Calculated properties

Crystal & Space group & System & Method & Result \\
\hline
CaBaSb & P4/nmm, tetragonal & - & HSE06 & density of states within about 0.4 eV of the Fermi level 1.053 states/eV per atom \\
Y3Si2 & P4/mbm & Gd substituting for Y (4-fold site), 1 in 18 & PBEsol & density of states within about 0.4 eV of the Fermi level 0.842 states/eV per atom; spin polarisation near the Fermi level 0.95 %; net spin moment of the cell 8.111 μB; largest spin moment on one atom 7.198 μB \\
Ni2CoSb & P4/mmm, tetragonal & - & r²SCAN+rVV10 & density of states within about 0.4 eV of the Fermi level 0.820 states/eV per atom \\
GaNi3Ca2Ge4 & P-4m2, tetragonal & neutral antisite Ni on the Ge sublattice (NiGe) (site 2 of 3), 30 atoms/cell & vdW-DF3-opt2 & density of states within about 0.4 eV of the Fermi level 0.507 states/eV per atom \\